Simulation summary

r²SCAN run on monoclinic Y2Be2SiO7 (P2_1, no. 4) finished: mass density = 4.40 g/cm³, formation energy ΔE_cp relative to the most competing phases = 23 meV/atom, cohesive energy E_c = 6.79 eV/atom; vs experiment: Y2Be2SiO7 (P-421m): density 4280 kg/m³, or 4.28 g/cm³
r²SCAN run on orthorhombic LiCu3 (Pmmn, no. 59) finished: mass density = 7.05 g/cm³, formation energy ΔE_cp relative to the most competing phases = 33 meV/atom, cohesive energy E_c = 3.31 eV/atom, N(E_F) = 0.29 per eV per atom
r²SCAN run on tetragonal Ba4As2Se (I-42d, no. 122) finished: mass density = 5.20 g/cm³, cohesive energy E_c = 4.02 eV/atom
r²SCAN run on rhombohedral SrY3Zn2Si2Sb2 (R-3m, no. 166) finished: mass density = 5.26 g/cm³, formation energy ΔE_cp relative to the most competing phases = 60 meV/atom, cohesive energy E_c = 4.05 eV/atom, N(E_F) = 0.37 per eV per atom